DFT results

* NiAs-type CrTe (space group P63/mmc): PET-OMat-S (machine-learned potential) formation energy 0.0 eV per atom
* trigonal SbI₃: PBE+D3(BJ) hole mass (harmonic mean over directions) 1.127 m_e
* Nb2CS2, N substituting for C in a sheet, 25% N: vdW-DF-cx work function 5.6 eV
* HfO₂ (space group Pca2₁), (1 0 0) surface, d_slab = 10.4 Å: rVV10 (remark: doubtful: it includes the strain energy of another functional's geometry) surface energy 1.6 J/m²
* CuPt-ordered InGaSb₂, neutral Ga monovacancy (V_{Ga}), pure-element reservoirs, 28-atom supercell: DFT-PBEsol (remark: doubtful: it includes the strain energy of another functional's geometry) formation energy 2.6 eV
* Al₂PAs (space group R3m): RPBE electron effective mass 0.33 electron masses
* chalcostibite CuSbS2 (space group Pnma), (100) surface, 12.0 Å film: DFT-r2SCAN ionization energy 5.1 eV; vs expt.: CuSbS2 (Pnma): ionisation energy = 4.98 eV (thermally treated, after in vacuo surface cleaning, residual Na and oxide, XPS)
* Fe₂Co (space group Fmmm): DFT-PBEsol (remark: doubtful) density of states within about 0.2 eV of the Fermi level 0.793 states/eV per atom
* Ni, (111) film, about 10 Å thick, with Fe for the outermost Ni: DFT-PBEsol density of states within about 0.2 eV of the Fermi level 1.350 states/eV per atom, spin polarisation near the Fermi level -60.58 %, largest spin moment on one atom 2.378 μB
* Mg₃Zn₂O₅ (space group R3̄m), Sb substitutional on Mg (Sb_{Mg}) (site 2 of 2), 1 in every 12 substituted: MACE-MPA-0 (machine-learned potential) substitution energy 6.8 eV
* B1 LiH: RPBE formation energy -0.4 eV per atom; vs expt.: formation enthalpy = -21.67 kcal/mol (NaCl type)
* Bi₂Sb₂S₃Se₃ (space group Cm): PBE+D3(BJ) lattice constant a 6.948 Å, lattice constant b 4.012 Å, lattice constant c 18.70 Å